compound & system & method & remark & ALD window upper limit (scan range 50–400 °C) [°C] \\
\hline
thermal ALD of ruthenium films on the (10-11) surface of ruthenium by successive exposures to (η5-C5H5)Ru(CO)2(C2H5), O2 and H2 & doses: 10 Pa for 2 s then 100 Pa for 10 s then 100 Pa for 10 s, with 5 s purges & a mean-field microkinetic model on rev-vdW-DF2 (worse than guessing on published processes) & this model missed its lab check; the model has no sink for the precursor's carbon, so any that stays limits growth; no sign that the precursor is stable; saturation is unsure, as dense layers rebuild the surface; rests on which adsorbates are assumed to crowd each other; the precursor may go on decomposing, so the real window may end far lower; the film may be impure & 400 \\
thermal ALD of Ir on Ir(111) using Ir(CH2CHCH2)(CO)3 and O3 & doses: 10 Pa for 2 s then 100 Pa for 10 s, with 5 s purges & a mean-field microkinetic model on RPBE//rev-vdW-DF2 (worse than guessing on published processes) & this model missed its lab check; the model has no sink for the precursor's carbon, so any that stays limits growth; no sign that the precursor is stable; saturation is unsure, as dense layers rebuild the surface; the window has gaps; near this end, etching may be this functional's error & 125 \\